* Co2AlSi2(01-11) (P-3m1) on Pb2ZrTiO6(110) (I4mm) [perovskite (100)]: r²SCAN+rVV10 with HSE06 band edges (remark: this method failed a lab check: a barrier's change between two metals on one substrate) electron barrier 0.19 eV
* film of ScPd2Ga on Ga2AsP(001): r²SCAN with HSE06 band edges (remark: this method failed its lab check) electron barrier 0.70 eV, hole barrier 1.10 eV
* film of TiAl on F-terminated diamond(110): r²SCAN with HSE06 band edges (remark: this method failed its lab check) electron barrier 1.54 eV, hole barrier 3.76 eV
* HfTe3(001) (P2_1/m) on Ge(100) (Fd-3m): r²SCAN+rVV10 with HSE06 band edges (remark: this method failed a lab check: a barrier's change between two metals on one substrate) electron barrier 0.09 eV, hole barrier 0.58 eV
* P-6m2 MoP(10-10) on I4mm Pb2ZrTiO6(100) [perovskite (110)]: r²SCAN+rVV10 with HSE06 band edges (remark: this method failed a lab check: a barrier's change between two metals on one substrate) electron barrier 0.32 eV
* TiSe2(0001) (P-3m1) on Sb2TeSe2(0001) (R3m): r²SCAN+rVV10 with HSE06 band edges (remark: this method failed a lab check: a barrier's change between two metals on one substrate) electron barrier 0.21 eV, hole barrier 0.13 eV
* NiB on β-Ga2O3(-201): r²SCAN with HSE06 band edges (remark: this method failed its lab check) electron barrier 0.25 eV, hole barrier 3.94 eV
* film of Ru2P on InGaP2(110): r²SCAN with HSE06 band edges (remark: this method failed its lab check) electron barrier 0.55 eV
* interface between Nb(110) and LaGaO3(010) (orthorhombic perovskite type): r²SCAN+rVV10 with HSE06 band edges (remark: the interface didn't stay intact) electron barrier 1.96 eV
* film of TaN on β-Ga2O3(-201): r²SCAN with HSE06 band edges (remark: this method failed its lab check) electron barrier 0.31 eV, hole barrier 3.88 eV
* NiGe(101) (Pnma) on PbI2(0001) (P6_3mc) [4H polytype]: r²SCAN+rVV10 with HSE06 band edges (remark: this method failed a lab check: a barrier's change between two metals on one substrate) electron barrier 0.00 eV
* Mo(100) contact to single-layer PbI2: r²SCAN+rVV10 with HSE06 band edges (remark: the sheet didn't stay whole; this method failed a lab check: a barrier's change between two contacts, against spectra) electron barrier 1.107 eV